Simulation summary

NaFe3Al6Si6O21(BO3)3F (space group R3m)
functional: r2SCAN+U
elastic constant (C11): 323 GPa
elastic constant (C12): 114 GPa
elastic constant (C13): 55.2 GPa
elastic constant (C33): 167 GPa
elastic constant (C44): 68.5 GPa
elastic constant (C14): -12.0 GPa